Simulation summary

1. NiAs-type nickel bismuthide (P6₃/mmc): RPBE + Boltzmann transport (remark: the same calculation in r2SCAN missed its lab check) ρph along the a axis at 673 K 23.4 uOhm cm, electrical resistivity due to phonon scattering at 673 K, current along c 34.4 uOhm cm, direction-averaged phonon-limited resistivity at 673 K 26.2 uOhm cm
2. aqueous reaction of HCl with Si(NH₂)₃–N(SiH₃)₂ (a molecular model of silicon nitride) to cleave the Si–N linkage, 3 additional explicit water molecules, 1 M preassociated etchant, direct pathway without adduct formation: B3LYP-D4/C-PCM (remark: this method missed its lab check; probably overstates the barrier, as another protonated group would leave first; ωB97M-V's Si-N barriers are far below those from measured etch rates) Gibbs free energy rise ΔG (25 °C, between the two barrier-defining points of ωB97M-V) 153.0 kJ/mol